Simulation summary

crystal & symmetry & functional & remark & speed of sound (shear waves, polycrystal) [km s⁻¹] & θ$_D$ from elastic constants [K] \\
\hline
monoclinic Ag$_2$Al$_2$O$_3$S & C2, no. 5 & DFT-PBEsol & - & 2.211 & 306.1 \\
triclinic Cd$_3$MgS$_2$Se$_2$Te$_4$Zn$_4$ & P1, no. 1 & MACE-MPA-0+D3(BJ) (machine-learned potential) & - & 1.828 & 203.4 \\
monoclinic intermetallic TiRh$_2$Fe & C2/m, no. 12 & DFT-r2SCAN & doubtful: it relaxed to a cell whose proportions differ from the given one's by over 8% & 2.857 & 397.3 \\
monoclinic CaLa$_4$MgS$_3$Se$_3$ & P2/m, no. 10 & PET-OMat-S (machine-learned potential) & - & 2.452 & 276.5 \\
monoclinic AuBaCaClO$_2$ & P2/m, no. 10 & DFT-r2SCAN & - & 1.853 & 219.6 \\
monoclinic intermetallic CuAu$_3$In$_5$Sn$_3$ & Cm, no. 8 & MACE-MPA-0 (machine-learned potential) & - & 1.352 & 156.1 \\
monoclinic BaIn$_8$Ir$_2$Rh$_4$Sr & P2/m, no. 10 & PET-OMat-S (machine-learned potential) & - & 1.941 & 228.0 \\
TlIn3Sc4O8 & Pm & SevenNet-l3i5+D3(BJ) (machine-learned potential) & - & 1.773 & 229.1 \\
NaLi3H4Se4 & P2 & DFT-HSE06 & - & 1.508 & 185.7 \\
monoclinic intermetallic Mn$_3$Fe$_9$CoNi$_2$ & Cm, no. 8 & MACE-MPA-0 (machine-learned potential) & - & 2.540 & 376.7 \\
tetragonal intermetallic Mo$_8$Rh$_4$AlNi$_3$ & I4/mmm, no. 139 & PET-OMat-S (machine-learned potential) & - & 3.137 & 430.9 \\
rhombohedral Ca$_4$Ge$_3$Pt$_4$Si & R3, no. 146 & DFT-r2SCAN & - & 1.440 & 173.2 \\
orthorhombic HfZrTi$_6$N$_8$ (hafnium zirconium titanium nitride) & Fmmm, no. 69 & PET-OMat-S (machine-learned potential) & - & 4.651 & 707.8 \\
monoclinic AsMg$_2$Sb$_3$ & Cm, no. 8 & PET-OMAD-S (machine-learned potential) & - & 2.003 & 224.3 \\
orthorhombic Zr$_2$TiNi$_4$Si$_4$ (zirconium titanium nickel silicide) & Imm2, no. 44 & PET-OMat-S (machine-learned potential) & - & 3.978 & 547.0 \\
triclinic Cu$_3$Na$_3$P$_2$S$_4$Se$_4$ & P1, no. 1 & PET-OMat-S+D3(BJ) (machine-learned potential) & - & 1.765 & 214.1 \\
Yb2Pd5Pt & I4/mmm & PET-OMat-S (machine-learned potential) & - & 2.133 & 276.0 \\
tetragonal Fe$_2$PdB$_2$ (iron palladium boride) & P4/mbm, no. 127 & DFT-PBEsol & - & 3.300 & 523.7 \\
Ca8BiAs3O2 & Amm2 & SevenNet-l3i5+D3(BJ) (machine-learned potential) & - & 2.658 & 309.1 \\
monoclinic NaLi$_3$N$_{12}$ (sodium lithium nitride) & C2/m, no. 12 & PET-MAD-S 1.6 (machine-learned potential) & - & 3.007 & 441.3 \\
monoclinic Cd$_3$SeTe$_4$Zn$_2$ & Cm, no. 8 & DFT-r2SCAN & - & 1.774 & 188.3 \\
orthorhombic intermetallic CaLa$_2$AgAu$_5$ & Amm2, no. 38 & PET-OMat-S (machine-learned potential) & - & 1.055 & 122.8 \\
monoclinic RbMn$_3$Cr$_2$S$_8$ (rubidium manganese chromium sulfide) & C2/m, no. 12 & SevenNet-l3i5 (machine-learned potential) & - & 2.518 & 306.2 \\
orthorhombic AsCs$_2$P$_3$Ru$_4$ & Amm2, no. 38 & SevenNet-0 (machine-learned potential) & - & 1.747 & 203.0 \\
monoclinic Li$_2$S$_4$SbSc & P2/m, no. 10 & DFT-PBEsol & - & 3.153 & 392.9 \\
orthorhombic intermetallic MgZnLa$_2$Sn$_2$ & Immm, no. 71 & DFT-HSE06 & - & 2.455 & 267.9 \\
monoclinic Cu$_4$GeSnTe$_6$ & Cm, no. 8 & PET-MAD-S 1.6 (machine-learned potential) & - & 1.859 & 204.7 \\
Ti5MoN6 & I4/mmm & MACE-MPA-0 (machine-learned potential) & - & 4.849 & 707.4 \\
triclinic Ge$_3$OSe$_5$ & P1, no. 1 & SevenNet-0 (machine-learned potential) & - & 1.646 & 183.0 \\
monoclinic Fe$_2$Pd$_4$S$_3$Se & Cm, no. 8 & PET-OMat-S (machine-learned potential) & - & 2.354 & 318.9 \\
orthorhombic Sr$_5$CaHfO$_8$ (strontium calcium hafnium oxide) & Immm, no. 71 & MACE-MPA-0 (machine-learned potential) & - & 3.306 & 422.2 \\
Sr8ZnAg & Cmmm & PET-OMat-S (machine-learned potential) & - & 1.588 & 148.2 \\